Calculated properties

formula  space group  method  result
K6Pd3Br4Cl8  Amm2  r2SCAN+rVV10  n-type DOS effective mass 1.3 m_0; effective density of states in the conduction band at 300 K 3.9e+19 per cm³; CB1–CB2 separation 0.27 eV; hole effective mass 3.8 m_0; density of states effective mass of holes 5.1 m_0; N_V (300 K) 2.9e+20 per cm³
Rb2MoBrCl6  P1, no. 1  r2SCAN+U+rVV10  n-type DOS effective mass 9.2 m_0; effective density of states in the conduction band at 300 K 7e+20 per cm³; CB1–CB2 separation within the CBM spin channel 0.46 eV; ΔE from CBM to opposite-spin CBM 1.70 eV; hole effective mass 7.5 m_0; density of states effective mass of holes 5.8 m_0
Cs2CdBr2Cl2  I4/mmm  r2SCAN+rVV10  n-type DOS effective mass 0.48 m_0; effective density of states in the conduction band at 300 K 8.3e+18 per cm³; CB1–CB2 separation 2.33 eV; hole effective mass 3.7 m_0; density of states effective mass of holes 7.4 m_0; N_V (300 K) 5e+20 per cm³
LiCaBiF6  P-31c, no. 163  r2SCAN  n-type DOS effective mass 1.2 m_0; effective density of states in the conduction band at 300 K 3.2e+19 per cm³; CB1–CB2 separation 0.51 eV; hole effective mass 2.2 m_0; density of states effective mass of holes 3.0 m_0; N_V (300 K) 1.3e+20 per cm³
In3GaSb4  I-42m  r2SCAN+rVV10  n-type DOS effective mass 0.015 m_0; effective density of states in the conduction band at 300 K 4.7e+16 per cm³; CB1–CB2 separation 1.15 eV; hole effective mass 0.32 m_0; density of states effective mass of holes 0.89 m_0; N_V (300 K) 2.1e+19 per cm³
Cs3RbNa2As2  P3m1, no. 156  r2SCAN+rVV10  n-type DOS effective mass 0.18 m_0; effective density of states in the conduction band at 300 K 2e+18 per cm³; CB1–CB2 separation 1.61 eV; hole effective mass 4.1 m_0; density of states effective mass of holes 6.2 m_0; N_V (300 K) 3.9e+20 per cm³
NaBaAlF6  Pna21, no. 33  r2SCAN  n-type DOS effective mass 0.56 m_0; effective density of states in the conduction band at 300 K 1e+19 per cm³; CB1–CB2 separation 0.30 eV; hole effective mass 38 m_0; density of states effective mass of holes 17 m_0; N_V (300 K) 1.8e+21 per cm³
Ag2GeS3  Imm2, no. 44  r2SCAN  n-type DOS effective mass 0.15 m_0; effective density of states in the conduction band at 300 K 1.5e+18 per cm³; CB1–CB2 separation 2.12 eV; hole effective mass 1.0 m_0; density of states effective mass of holes 1.6 m_0; N_V (300 K) 5.1e+19 per cm³
Li3PrP2  P-3m1, no. 164  r2SCAN  n-type DOS effective mass 0.85 m_0; effective density of states in the conduction band at 300 K 2e+19 per cm³; CB1–CB2 separation 2.52 eV; hole effective mass 0.39 m_0; density of states effective mass of holes 0.61 m_0; N_V (300 K) 1.2e+19 per cm³
AgPbBiCl6  P-31c  r2SCAN+rVV10  n-type DOS effective mass 3.4 m_0; effective density of states in the conduction band at 300 K 1.6e+20 per cm³; CB1–CB2 separation 0.00 eV; hole effective mass 2.1 m_0; density of states effective mass of holes 2.9 m_0; N_V (300 K) 1.3e+20 per cm³
Rb5KBr6  C2/m, no. 12  r2SCAN+rVV10  n-type DOS effective mass 0.38 m_0; effective density of states in the conduction band at 300 K 5.9e+18 per cm³; CB1–CB2 separation 1.84 eV; hole effective mass 3.2 m_0; density of states effective mass of holes 6.3 m_0; N_V (300 K) 3.9e+20 per cm³
YRhTeO6  P-31c, no. 163  r2SCAN  n-type DOS effective mass 12 m_0; effective density of states in the conduction band at 300 K 1.1e+21 per cm³; CB1–CB2 separation 0.00 eV; hole effective mass 7.1 m_0; density of states effective mass of holes 21 m_0; N_V (300 K) 2.4e+21 per cm³